Simulation summary

[rVV10] SnNbS4 (P-6m2, no. 187): lowest q = 0 optical phonon frequency ν_opt (minus sign if imaginary) = -58.59 1/cm
[DFT-PBE] TiNb2C (P63/mmc, no. 194): average DOS within approximately ±0.2 eV of the Fermi level = 1.180 states/eV per atom
[AM05] CuAu-ordered In0.5Ga0.5Sb (P-4m2, no. 115) (remark: doubtful: the k-mesh, or the interpolation on it, may be too coarse): vL (polycrystal) = 3.687 km s⁻¹, polycrystalline shear wave velocity = 2.050 km s⁻¹, elastic-constant Debye temperature TD = 213.6 K
[DFT-PBEsol] AuFeMn2O6 (R3): average DOS within approximately ±0.2 eV of the Fermi level = 0.342 states/eV per atom, electron spin polarization in an energy window around EF = 99.90 %, highest spin magnetic moment among all atomic sites = 3.361 Bohr magnetons
[DFT (LDA)] PbGe7 (P3m1, no. 156): V/N = 24.6 Å³/atom
[DFT-PBE] Al2Ga2P3As (Amm2, no. 38), uniaxially strained by +2.4% along [010]: V/N = 21.8 Å³/atom
[rev-vdW-DF2] ordered In0.5Sc0.5N (P3m1, no. 156), uniaxially strained by +2% along [1-100]: V/N = 15.3 Å³/atom
[DFT-r2SCAN] TiSSe (P-3m1), at 2 GPa: average DOS within approximately ±0.2 eV of the Fermi level = 0.218 states/eV per atom
[DFT-PBEsol] CoNi3Si8 (Pmmm), +1.2% uniaxial strain along [001]: elastic strain energy = 1.156 meV per atom, uniaxial stress (+ tensile, − compressive) = 2.322 GPa
[DFT (LDA)] ordered Zr0.5Ti0.5O2 (P21, no. 4), uniaxially strained by +3% along [010]: elastic strain energy = 8.482 meV per atom, uniaxial stress (+ tensile, − compressive) = 8.931 GPa
[DFT (LDA)] Sc2SrB2O7 (R32, no. 155): me* = 0.57 mₑ
[RPBE] Sn4Cu9Ag3 (Pm, no. 6), +4.5% uniaxial deformation along [001], cell otherwise fixed: uniaxial stress (+ tensile, − compressive) = 4.124 GPa